Calculated properties

CsUS3 [P63/mmc]
functional: r2SCAN+rVV10
average atomic basin volume of cesium from Bader analysis: 39.1 Å³
average atomic basin volume of uranium from Bader analysis: 18.4 Å³
average atomic basin volume of sulfur from Bader analysis: 34.0 Å³

RbPCl6 [#15]
functional: HSE06
computed minimum vertical gap between the valence and conduction bands: 3.32 eV
computed E_gap with SO coupling: 3.32 eV

Tl2MgMnF6 [#225]
functional: r2SCAN+U
Mg–F nearest-neighbor distance: 2.01 Å
Mn–F nearest-neighbor distance: 2.14 Å
Tl–F nearest-neighbor distance: 2.94 Å

hR24-WB3
functional: r2SCAN
density of states at the Fermi level with spin-orbit coupling: 0.08 per eV per atom
cohesive energy per atom with spin-orbit coupling (SOC): 6.84 eV/atom

NbMn4Al [F-43m]
functional: r2SCAN
ratio of absorption cross-section to particle volume for a small sphere suspended in water at wavelengths of 400 to 700 nm: 11 μm²/μm³
ratio of absorption cross-section to particle volume for a small sphere suspended in water at wavelengths of 700 to 1350 nm: 3.0 μm²/μm³

Sc3CuN [#74]
functional: r2SCAN
ratio of absorption cross-section to particle volume for a small sphere suspended in water at wavelengths of 400 to 700 nm: 16 μm²/μm³
ratio of absorption cross-section to particle volume for a small sphere suspended in water at wavelengths of 700 to 1350 nm: 6.5 μm²/μm³

FrMnInF6 [Imma]
functional: r2SCAN+U
modulus of the Mn atomic spin moment with SO coupling: 4.20 Bohr magnetons

La6MgGe2S14 [#143]
functional: r2SCAN shifted to the HSE06 gap
direct absorption edge (α = 1 μm⁻¹): 3.29 eV
computed blueshift of the absorption onset from the bandgap: 0.45 eV
direct absorption edge (α = 10 μm⁻¹): 3.59 eV
α at 589 nm (direct transitions only): 0.00 per μm
η_max of an ideal 0.5 μm thick solar cell (direct transitions only): 2.5 %